At the rev-vdW-DF2 level, Ni(CO)$_{4}$* on NiSi$_{2}$(111) (Si-terminated) with 5.2 I per nm² pre-adsorbed (simulation cell of 1.15 nm² in the surface plane) shows a nickel–carbon bond length in the adsorbate of 1.81 Å and a carbon–oxygen bond length in the adsorbate of 1.15 Å.